Simulation summary

At the PBEsol level, Zn$_2$CuMo (space group P4/mmm, no. 123) (remark: doubtful: the k-mesh, or the interpolation on it, may be too coarse) shows a resistivity from phonons at 300 K (in the basal plane) of 7.354 μΩ cm, a resistivity from phonons at 300 K (along c) of 10.03 μΩ cm, an electron-phonon coupling constant λ of 0.296 and an electrons' mean free path at 300 K of 14.01 nm.
According to r2SCAN, InZr$_4$GeN$_2$ (space group P$\bar{6}$m2, no. 187) has a resistivity from phonons at 300 K (in the basal plane) of 29.88 μΩ cm, a resistivity from phonons at 300 K (along c) of 79.28 μΩ cm, an electron-phonon coupling constant λ of 0.539 and an electrons' mean free path at 300 K of 4.693 nm.
According to r2SCAN, Al$_3$Pd$_2$RuZr$_3$ (space group P$\bar{6}$2m, no. 189) has a resistivity from phonons at 300 K (in the basal plane) of 69.74 μΩ cm, a resistivity from phonons at 300 K (along c) of 28.65 μΩ cm, an electron-phonon coupling constant λ of 0.415 and an electrons' mean free path at 300 K of 3.833 nm.
According to r2SCAN, ScW2Al4 (space group I4/mmm) has a resistivity from phonons at 300 K (in the basal plane) of 15.43 μΩ cm, a resistivity from phonons at 300 K (along c) of 30.27 μΩ cm, an electron-phonon coupling constant λ of 0.255 and an electrons' mean free path at 300 K of 9.360 nm.
At the r2SCAN level, WZrN (space group P31m, no. 157) shows a resistivity from phonons at 300 K (in the basal plane) of 45.78 μΩ cm, a resistivity from phonons at 300 K (along c) of 28.66 μΩ cm, an electron-phonon coupling constant λ of 0.389 and an electrons' mean free path at 300 K of 5.300 nm.
According to r2SCAN, CuZrGe$_2$ (space group P4/nmm, no. 129) has a resistivity from phonons at 300 K (in the basal plane) of 19.83 μΩ cm, a resistivity from phonons at 300 K (along c) of 40.73 μΩ cm, an electron-phonon coupling constant λ of 0.441 and an electrons' mean free path at 300 K of 6.637 nm.
According to r2SCAN, Al$_3$RhLa$_3$Ge$_2$ (space group P$\bar{6}$2m, no. 189) has a resistivity from phonons at 300 K (in the basal plane) of 76.14 μΩ cm, a resistivity from phonons at 300 K (along c) of 52.41 μΩ cm, an electron-phonon coupling constant λ of 0.310 and an electrons' mean free path at 300 K of 6.002 nm.
At the PBEsol level, HfAs (space group R3m) (remark: doubtful) shows a resistivity from phonons at 300 K (in the basal plane) of 38.48 μΩ cm, a resistivity from phonons at 300 K (along c) of 65.51 μΩ cm, an electron-phonon coupling constant λ of 0.122 and an electrons' mean free path at 300 K of 13.94 nm.
According to PBEsol, ZrTaCN (space group R3m, no. 160) has a resistivity from phonons at 300 K (in the basal plane) of 14.11 μΩ cm, a resistivity from phonons at 300 K (along c) of 21.49 μΩ cm, an electron-phonon coupling constant λ of 0.602 and an electrons' mean free path at 300 K of 5.883 nm.
According to r2SCAN, RuB (space group P-6m2) has a resistivity from phonons at 300 K (in the basal plane) of 4.966 μΩ cm, a resistivity from phonons at 300 K (along c) of 18.43 μΩ cm, an electron-phonon coupling constant λ of 0.239 and an electrons' mean free path at 300 K of 16.71 nm.
According to r2SCAN, ZrMg (space group P$\bar{3}$m1, no. 164) has a resistivity from phonons at 300 K (in the basal plane) of 44.83 μΩ cm, a resistivity from phonons at 300 K (along c) of 57.51 μΩ cm, an electron-phonon coupling constant λ of 0.607 and an electrons' mean free path at 300 K of 6.342 nm.
At the r2SCAN level, HfScP$_2$ (space group I4$_1$/amd, no. 141) shows a resistivity from phonons at 300 K (in the basal plane) of 17.69 μΩ cm, a resistivity from phonons at 300 K (along c) of 23.28 μΩ cm, an electron-phonon coupling constant λ of 0.417 and an electrons' mean free path at 300 K of 7.321 nm.
According to r2SCAN, Ta$_2$W$_5$Nb (space group I4/mmm, no. 139) has a resistivity from phonons at 300 K (in the basal plane) of 4.093 μΩ cm, a resistivity from phonons at 300 K (along c) of 4.071 μΩ cm, an electron-phonon coupling constant λ of 0.200 and an electrons' mean free path at 300 K of 22.26 nm.
At the PBEsol level, Sc4Zn3Mg (space group R-3m) (on the lattice of Sc4Zn3Al) shows a resistivity from phonons at 300 K (in the basal plane) of 41.47 μΩ cm, a resistivity from phonons at 300 K (along c) of 39.57 μΩ cm, an electron-phonon coupling constant λ of 0.277 and an electrons' mean free path at 300 K of 3.947 nm.
According to r2SCAN, ordered Ta$_{0.5}$Nb$_{0.5}$W$_2$Mo (space group P$\bar{4}$m2, no. 115) has a resistivity from phonons at 300 K (in the basal plane) of 5.590 μΩ cm, a resistivity from phonons at 300 K (along c) of 5.372 μΩ cm, an electron-phonon coupling constant λ of 0.227 and an electrons' mean free path at 300 K of 18.42 nm.
At the r2SCAN level, Ca2MgGa3 (space group R-3m) (on the lattice of Ca2MgAl3) shows a resistivity from phonons at 300 K (in the basal plane) of 15.87 μΩ cm, a resistivity from phonons at 300 K (along c) of 27.45 μΩ cm, an electron-phonon coupling constant λ of 0.616 and an electrons' mean free path at 300 K of 6.323 nm.